the gas-phase dissociation ZnCl2(thf) → ZnCl2 + THF, thf: tetrahydrofuran; PBE0-D3(BJ)//ωB97X-D3(BJ) (remark: not checked against measurements); BDE(0 K) 0.76 eV
a rearranged form of bare monoclinic HfO2(001), after replacing 5.7 O per nm² by 2 F each, 1.05 nm² cell; rev-vdW-DF2//r²SCAN+rVV10; vacuum-level shift ΔE_vac from the unmodified surface, with the slab-interior potential as reference 0.65 eV
bare W(110) versus amorphous Si3N4 with 4.3 NH2 and 4.3 NH per nm², initial uptake of tetrakis(dimethylamido)hafnium after the inhibitor 2,2,6,6-tetramethyl-3,5-heptanedione (enol) (100 Pa; a full layer wherever it stays), precursor at 10 Pa; transition-state theory on optB88-vdW//r²SCAN+rVV10 (no better than guessing on published processes) (remark: r2SCAN+rVV10 missed its lab check on sticking probabilities; first steps on ideal surfaces, not a film's selectivity; one patch of a glass that a learned potential made; the slab has a lower form; this approach missed its lab check on selectivity; uptake on W(110) may be too high); log10 of the uptake rate ratio of W(110) to Si3N4 at 150 °C 65.8; log10 of the uptake rate ratio of W(110) to Si3N4 at 250 °C 53.2; log10 of the uptake rate ratio of W(110) to Si3N4 at 350 °C 44.7
cleavage of the Ge–H bond in the GeH(SiH3)F–H cluster model of SiGe by OH⁻ in aqueous solution, 3 further explicit waters, etchant at 1 mol/L, associative path; ωB97M-V/SMD//B3LYP-D4 (remark: this method missed its lab check; in ωB97M-V/SMD it lies below a neighboring minimum, so is no barrier from that side); relative Gibbs energy of the third transition state (hydrogen transfer, 25 °C, separated reactants = 0) 88.1 kJ/mol
elementary step cyclo[C(CH3)(SiI3)CHCHCHCH]* → cyclo[C(CH3)(SiI2)CHCHCHCH]* + I* over Si-terminated PtSi(011) (lattice parameters b < a < c); RPBE//rev-vdW-DF2; activation energy (Ea) relative to the adsorbed reactant state 0.57 eV; ETS relative to the gas-phase reactant 0.21 eV
gas-phase dissociation As(OEt)3⁻ → As(OEt)2 + OEt⁻; ωB97M-V//ωB97X-D3(BJ) (remark: not checked against measurements; the ion is at best metastable); D(0 K) 1.44 eV
surface reaction CH3C(C)C(CH3)CO* + O* ⟶ CH2C(C)C(CH3)CO* + OH* on the Ru(10-15) slab; r²SCAN+rVV10//rev-vdW-DF2 (remark: not checked against measurements); reaction energy relative to isolated adsorbed species, without coadsorbate interactions -0.23 eV
tricarbonyl(2,3-dimethylbutadiene)ruthenium adsorbed on bare β-Mo2N(001), coverage 0.69 per nm², intact; rev-vdW-DF2 (remark: the same calculation in r2SCAN+rVV10 missed its lab check; partly dissociated, with a bond stretched by over 18%; the surface is metastable, as it has a lower form); adsorption energy, negative when adsorption is favourable -3.47 eV
Si–Si bond rupture in aqueous medium with OH⁻ as the etching species (silicon represented by the cluster SiF3–Si(SiH3)3), 3 further explicit waters, etchant at 1 mol/L, associative path; ωB97M-V/SMD//B3LYP-D4 (remark: this method missed its lab check); electronic energy of TS4 (H transfer) relative to the separated reactants -93.8 kJ/mol; ΔEel(separated reactants → product complex) -242.9 kJ/mol
clean tungsten (110) surface, tetrakis(dimethylamido)hafnium adsorbed on a full inhibitor layer of butanal (bound by butanal → C4H7O* + ½ H2; 4.0 per nm²), 1.48 nm² cell; transition-state theory on optB88-vdW//r²SCAN+rVV10 (remark: not checked against measurements; with estimated vibrations); log10(k_des/s⁻¹) for molecular desorption at 150 °C 9.6; log10(k_des/s⁻¹) for molecular desorption at 250 °C 11.4; log10(k_des/s⁻¹) for molecular desorption at 350 °C 12.7
RhF(OH)⁺ formation from gas-phase RhF2(OH) (e⁻ + RhF2(OH) → RhF(OH)⁺ + F + 2e⁻); B2GP-PLYP-D3(BJ)//ωB97X-D3(BJ) (remark: not checked against measurements); thermochemical onset at 0 K 12.85 eV
CH3CH2CH2(a) → CH3CHCH2(a) + H(a) on the Si-terminated (112) face of the tetragonal polymorph of WSi2; harmonic transition-state theory on optB88-vdW//rev-vdW-DF2 (remark: the same calculation in rev-vdW-DF2 missed its lab check on barriers; the barrier may be too low, as DFT didn't follow the whole path); log10 of the forward rate constant in s⁻¹ at 200 °C -3.9; log10 of the forward rate constant in s⁻¹ at 300 °C -0.9; log10 of the forward rate constant in s⁻¹ at 400 °C 1.3; log10 of the reverse reaction rate per site in s⁻¹ at unit coverages and 300 °C 0.9
Al2O3/Al0.25Ga0.75N(0001) stack, Al atom (bonded to 4 O at 1.74 to 1.79 Å; 2.2 Å from the defect's centre; 4.8 Å into the amorphous Al2O3 from the interface at the Ga face (0001) of Al0.25Ga0.75N) at an O vacancy (charge +2; 3.9 Å into the amorphous Al2O3 from the interface at the N face (000-1) of Al0.25Ga0.75N) in a stack; HSE06 ΔSCF (remark: atoms' shifts narrowly missed their lab check; one small model of the interface; the glass has partly ordered; includes a wider rearrangement of the stack; atoms move off their sites; the frozen core made Al's shifts 12% off in test molecules; includes this model's interface dipole); Al 2p binding energy minus its average over interior sites of the Al0.25Ga0.75N without the defect 1.76 eV
gas-phase ligand exchange between BCl3 and AlH(CH3)2 to form BHCl2 and Al(CH3)2Cl; transition-state theory with Eckart tunneling on CCSD(T)//ωB97X-D3(BJ) (remark: not checked against measurements; in ωB97M-V at 300 °C it's limited by collisions, so only an upper bound; overstated, as the saddle lies below the reactants); log10 k at 100 °C (high-pressure limit, k in cm³ molecule⁻¹ s⁻¹) -9.5; log10 k at 200 °C (high-pressure limit, k in cm³ molecule⁻¹ s⁻¹) -9.4; log10 k at 300 °C (high-pressure limit, k in cm³ molecule⁻¹ s⁻¹) -9.4; log10 k at 400 °C (high-pressure limit, k in cm³ molecule⁻¹ s⁻¹) -9.3
the gas-phase dissociation SnH3(NHtBu)⁺ → SnH2(NHtBu) + H⁺; ωB97M-V//ωB97X-D3(BJ) (remark: not checked against measurements); D(0 K) 8.75 eV
Sc-doped polar orthorhombic (Pca2_1) ZrO2 with Sc on 6.25% of cation sites, compensating vacancies on 1.56% and uncompensated vacancies on 1.56% of the O sites, stress-free, one quasi-random Zr30Sc2O62 cell, uniform polarization reversal through the tetragonal structure; HSE06 on r²SCAN+rVV10 geometries; calculated band gap Eg (at the transition state) 2.21 eV
reaction CpH* → (Cp)* + H* on Ru/Si-terminated CsCl-type RuSi(110); harmonic transition-state theory on optB88-vdW//rev-vdW-DF2 (remark: the same calculation in rev-vdW-DF2 missed its lab check on barriers); log10 of the forward rate constant in s⁻¹ at 200 °C 4.2; log10 of the forward rate constant in s⁻¹ at 300 °C 5.9; log10 of the forward rate constant in s⁻¹ at 400 °C 7.1; log10 of the reverse reaction rate per site in s⁻¹ at unit coverages and 300 °C 7.1; log10 of the reaction probability per gas-surface collision at 300 °C -1.6
non-defect Hf-O bond near the interface of a-SiO2 covered by a-HfO2, 2.1 Å into the amorphous HfO2 from interface 1, total charge 0, reaction: Hf-O + HF → Hf-F + H-O; HISS (remark: one path at one site in one model; not checked against measurements); energy of the initial state with respect to the neutral site plus free HF 0.10 eV; energy of the transition state with respect to the neutral site plus free HF 1.25 eV
gas-phase dissociative ionization e⁻ + Ru(allyl)Br(CO)2 → Ru(allyl)Br(CO)⁺ + CO + 2 e⁻; r²SCAN-D4//ωB97X-D3(BJ) (remark: not checked against measurements); thermochemical onset at 0 K 9.54 eV
the gas-phase dissociative electron attachment e⁻ + SnEt → Sn + C2H5⁻; B2GP-PLYP-D3(BJ)//ωB97X-D3(BJ) (remark: not checked against measurements; an atom's spin-orbit lowering may be too small); thermochemical onset at 0 K 2.37 eV
hexagonal GaN, pair made of a hydrogen interstitial defect and an iron dopant on a gallium site, charge 0, spin 2, about Cs symmetry, nucleus: Ga with 4 N at 1.92 to 1.96 Å, 3.25 Å from the atom with the most spin, mean of 2 alike; PBEsol on HSE06 geometries (remark: the isotropic part lacks core polarization); Fermi contact term for ⁶⁹Ga 21.0 MHz; dipolar hyperfine coupling T(⁶⁹Ga) (A∥ = A_iso + 2T) 1.48 MHz
amorphous InGaZnO4 (cooled at 270 K/ps), O atom (bonded to 1 In, 1 Ga and 2 Zn; to 1 In, 1 Ga and 1 Zn without the defect; 3.56 Å from the defect) at interstitial H (charge +1; as a hydroxyl; nearest metals Ga at 2.3 Å, Zn at 2.5 Å, Zn at 2.6 Å, Ga at 2.6 Å and Zn at 2.8 Å); LAK on r²SCAN geometries (remark: such values missed their lab check; a learned potential made the glass; includes a lasting rearrangement of the glass); oxygen-17 quadrupolar coupling C_Q 1.12 MHz
cyclo[CH(SiH)CHCHCHCH](ad) → Cp(ad) + SiH(ad) on Ni2Si(100) (δ phase, Ni-terminated, b < a < c); r²SCAN+rVV10//rev-vdW-DF2 (remark: not checked against measurements); reaction energy relative to isolated adsorbed species, without coadsorbate interactions 0.22 eV
gas-phase ligand exchange MoO2(acac)2 + AlH3 → MoH(O)2(acac) + AlH2(acac), acac: acetylacetonate; ωB97X-D3(BJ); entropy of reaction at 298 K and 1 bar 37.8 J/(mol K); ZPE contribution to the enthalpy of reaction 9.5 kJ/mol